Calculated properties

SrCa2AlN3 (P21/c) / DFT (r2SCAN) / incompressibility: 101 GPa